Simulation summary

Formula	Space group	Functional	Cell length a [Å]	Cell length c [Å]	Density [g/cm³]	Average nearest-neighbour interatomic distance [Å]
Ni3Cu3Sn2	R-3m	PBE	4.272	20.97	9.083	2.559